C2H6Zn (P21/c), at 2 GPa by r2SCAN+D3(BJ) -> electron effective mass 0.93 m0
Ta4Ir5P5 (I-4), at 4 GPa by HSE06 (remark: doubtful) -> electron effective mass 0.49 m0
sodium barium arsenide Na4BaAs2 (R-3m), (10-10) biaxial strain, ε = +3% by PBEsol -> electron effective mass 0.06 m0
gallium(II) sulfide (Pnnm) by PBEsol -> electron effective mass 0.36 m0
SrPbTeO6 (P312) by HSE06 -> electron effective mass 0.43 m0
ordered Sc0.25Al0.75N (R3m), -2.25% biaxial strain in (11-20), no Poisson relaxation by LDA -> electron effective mass 0.98 m0
MgPbZn4Te6 (P3m1) by GLLB-SC -> electron effective mass 0.73 m0
magnesium orthosilicate (P-3m1), (0001) biaxial strain, ε = -2.4% by PBEsol -> electron effective mass 0.41 m0
calcium palladium oxide CaPdO3 (P6_3/mmc), at p = 4 GPa by mBJ -> electron effective mass 1.20 m0
C26H16Se2 (P2/c) by r2SCAN+D3(BJ) -> electron effective mass 2.25 m0
lithium sodium aluminum selenide LiNaAl2Se4 (I-42m), in the unit cell of LiAgAl2Se4 by LDA -> electron effective mass 0.21 m0
Ag2ZrWO6 (R3) by PBEsol -> electron effective mass 1.07 m0
C10Br8N2 (P2_1/c) by optPBE-vdW (remark: doubtful) -> electron effective mass 2.77 m0
scandium vanadium chromium oxide ScVCr2O6 (R3) by r2SCAN (remark: not the ground state; doubtful) -> electron effective mass 8.71 m0
ilmenite-type zinc metatitanate (R-3), -0.5% uniaxial deformation along [0001] by PBEsol (remark: doubtful) -> electron effective mass 3.25 m0
cesium calcium zinc sulfide Cs2CaZn2S4 (C2/m), -1% uniaxial deformation along [010] by r2SCAN+D3(BJ)-ATM -> electron effective mass 0.32 m0
ZrCaP2O8 (C2/m) by PBEsol -> electron effective mass 1.52 m0
magnesium manganese bromide MgMnBr6 (P312) by WC -> electron effective mass 1.26 m0
ZnCaSSe (P6_3mc) by SCAN -> electron effective mass 0.18 m0
indium gallium aluminum phosphide In3GaAl3P7 (R3m), (0001) biaxial strain, ε = +2% by r2SCAN -> electron effective mass 0.17 m0
nitrogen (Immm), at p = 3 GPa by r2SCAN+D3(BJ) -> electron effective mass 1.44 m0
C10H18Br2N4S2Sn (P-1), +2.4% axial strain along [010] at fixed cross-section by optB88-vdW (remark: doubtful: the cells may differ in a second way, such as a distortion that only some of them made, so their differences needn't come from the stated change) -> electron effective mass 4.08 m0
Al2SSe2 (Cc) by HSE06 -> electron effective mass 0.24 m0
C16H10ZnN4S4 (C2), (010) biaxial strain, ε = -1% by HSE06+D3(BJ) -> electron effective mass 2.31 m0